DFT results

When YVSi2 (010) in Pmc21, #26 (t_film = 16.1 Å) is calculated with DFT-PBE, the average DOS within approximately ±0.2 eV of the Fermi level is 0.727 states/eV per atom.
We ran DFT-PBEsol on C54 TiGe2 (100) in Fddd, #70 (t_film = 5.0 Å) and found that its average DOS within approximately ±0.2 eV of the Fermi level is 0.728 states/eV per atom.
We ran rev-vdW-DF2 on pyrite-type PdSb2 (001) (t_film = 6.5 Å) (remark: doubtful) and found that its average DOS within approximately ±0.2 eV of the Fermi level is 0.270 states/eV per atom.
When RuIr2 (0001) in P-3m1, #164 (t_film = 13.4 Å) is calculated with PW91, the average DOS within approximately ±0.2 eV of the Fermi level is 1.093 states/eV per atom.
When the (100) surface of LiFeP in P4/nmm (9.1 Å film) is calculated with DFT-PBE (remark: doubtful), the average DOS within approximately ±0.2 eV of the Fermi level is 0.669 states/eV per atom.
We ran DFT-PBEsol on CoPtPdNi (110) in P4mm, #99 (t_film = 7.5 Å) and found that its average DOS within approximately ±0.2 eV of the Fermi level is 1.322 states/eV per atom, its DOS spin polarization near EF is -59.64 % and its maximum atom-resolved spin moment is 2.006 μ_B.
When AgAl (100) in P2/m, #10 (t_film = 13.5 Å) is calculated with PBEsol+D3(BJ), the average DOS within approximately ±0.2 eV of the Fermi level is 0.342 states/eV per atom.
We ran DFT-PBE on W2CoPtP2 (100) in Pmn21, #31 (t_film = 7.9 Å) and found that its average DOS within approximately ±0.2 eV of the Fermi level is 0.796 states/eV per atom.
When a (100) slab of TaAsP (≈12-Å-thick layer with the outermost As substituted by Sb, indices in the ordered crystal's lattice basis) is calculated with RPBE (remark: doubtful: the average over energy may be far from the value at the Fermi level itself, and can even change the other way), the average DOS within approximately ±0.2 eV of the Fermi level is 0.313 states/eV per atom.
We ran DFT-PBE on the (100) surface of Cu2ZnPbS4 in I-4 (8.3 Å film) and found that its average DOS within approximately ±0.2 eV of the Fermi level is 0.489 states/eV per atom.
We ran DFT-PBEsol on CsCl-type ScRu (110) (t_film = 6.8 Å) and found that its average DOS within approximately ±0.2 eV of the Fermi level is 1.248 states/eV per atom.
We ran DFT-PBEsol on TiGeSi (010) in Fdd2, #43 (t_film = 8.6 Å) and found that its average DOS within approximately ±0.2 eV of the Fermi level is 0.888 states/eV per atom.
When CsTaTe3 (10-10) in P63/mmc, #194 (t_film = 20.7 Å) is calculated with WC, the average DOS within approximately ±0.2 eV of the Fermi level is 0.410 states/eV per atom.
We ran r2SCAN+rVV10 on LiCo2GaO4 (010) in C2/m, #12 (t_film = 5.7 Å) and found that its average DOS within approximately ±0.2 eV of the Fermi level is 0.642 states/eV per atom.
When the (10-11) surface of hcp Cu in P63/mmc (9.8 Å film) is calculated with DFT-PBE, the average DOS within approximately ±0.2 eV of the Fermi level is 0.350 states/eV per atom.
We ran DFT-PBE on a (001) slab of Ta2NbGe6 (film thickness ca. 14 Å, {0001} surface in the underlying hexagonal setting) and found that its average DOS within approximately ±0.2 eV of the Fermi level is 0.652 states/eV per atom.
We ran optB88-vdW on In2Al5 in R-3m, #166 and found that its average DOS within approximately ±0.2 eV of the Fermi level is 0.439 states/eV per atom.
We ran DFT (LDA) on a two-dimensional structure of monoclinic MoTe2 (number of layers: 2) and found that its average DOS within approximately ±0.2 eV of the Fermi level is 0.330 states/eV per atom.
We ran DFT (LDA) on a sheet of NbW3S8 in Cm (1 layer) and found that its average DOS within approximately ±0.2 eV of the Fermi level is 0.304 states/eV per atom.
We ran DFT-PBEsol on the (111) surface of bcc Fe in Im-3m (4.1 Å film) and found that its average DOS within approximately ±0.2 eV of the Fermi level is 1.033 states/eV per atom, its DOS spin polarization near EF is -39.12 % and its maximum atom-resolved spin moment is 2.882 μ_B.
We ran DFT-PBEsol on ZrCuSi2 in P4/nmm, #129 and found that its average DOS within approximately ±0.2 eV of the Fermi level is 0.406 states/eV per atom.
We ran AM05 on a (111) film of CuNi3 (about 8 Å thick, with Pt for the outermost Cu) and found that its average DOS within approximately ±0.2 eV of the Fermi level is 1.625 states/eV per atom, its DOS spin polarization near EF is -72.46 % and its maximum atom-resolved spin moment is 0.624 μ_B.
When Ni3S2 (0001) in R32, #155 (t_film = 11.7 Å) is calculated with r2SCAN+rVV10, the average DOS within approximately ±0.2 eV of the Fermi level is 0.716 states/eV per atom.
When AuCoAs2 (11-20) in P-3m1, #164 (t_film = 5.8 Å) is calculated with DFT-r2SCAN, the average DOS within approximately ±0.2 eV of the Fermi level is 0.785 states/eV per atom.
When a (001) slab of BaPtSi (≈10-Å-thick layer with the outermost Pt substituted by Ag, indices in the ordered crystal's lattice basis) is calculated with DFT-PBEsol, the average DOS within approximately ±0.2 eV of the Fermi level is 0.465 states/eV per atom.
When AuCu2Sn (001) in Cmcm, #63 (t_film = 4.4 Å) is calculated with DFT-PBEsol, the average DOS within approximately ±0.2 eV of the Fermi level is 0.484 states/eV per atom.
When orthorhombic NiSi (100) in Pnma, #62 (t_film = 7.8 Å) is calculated with DFT-PBE, the average DOS within approximately ±0.2 eV of the Fermi level is 0.517 states/eV per atom.
When CaBe2Ge2 in P4/nmm, #129 is calculated with DFT-PBE, the average DOS within approximately ±0.2 eV of the Fermi level is 0.161 states/eV per atom.
When a two-dimensional structure of HfSnS3Se in Cm, #8 (thickness 1 layer) is calculated with rev-vdW-DF2, the average DOS within approximately ±0.2 eV of the Fermi level is 0.125 states/eV per atom.
We ran DFT-PBEsol on ZrNb2CN2 (001) in I4/mmm, #139 (t_film = 6.7 Å) and found that its average DOS within approximately ±0.2 eV of the Fermi level is 0.328 states/eV per atom.
We ran DFT (LDA) on dhcp Al and found that its average DOS within approximately ±0.2 eV of the Fermi level is 0.415 states/eV per atom and its Fermi velocity averaged over the Fermi surface is 13.05 10⁵ m/s.
We ran DFT-PBE on VTaC2 (10-10) in R-3m, #166 (t_film = 4.4 Å) and found that its average DOS within approximately ±0.2 eV of the Fermi level is 0.591 states/eV per atom.